{"formula": "monoclinic MgZn₇S₅Se₃", "sg": "Cm, no. 8", "case": "arsenic-on-sulfur substitution (As_{S}) (site 3 of 5), 1 out of 10", "xc": "r2SCAN+D3(BJ)-ATM", "remark": "doubtful", "total magnetic moment per cell [μB]": 0.333, "largest local spin magnetic moment μ_spin [μB]": 0.103}